Crystal  Symmetry  Case  Functional  Result
c-TiS2  -  sheared by +1.12% between the [001] and [110] axes  GFN1-xTB (tight binding)  ΔE vs. the undeformed cell 0.182 meV per atom; shear stress τ 0.278 GPa
LaAlS3  Pm-3m  -  r2SCAN+D3(BJ)  volume per atom 19.9 Å^3/atom
Sr2ZrPt3Sb4 (strontium zirconium platinum antimonide)  P-4m2  (001) biaxial strain, ε = +1.2%  HSE12s+SOC  density of states within about 0.2 eV of the Fermi energy 0.343 states/eV per atom
LiGa3  Pm-3m  -  HSE06  theoretical energy band gap 0.00 eV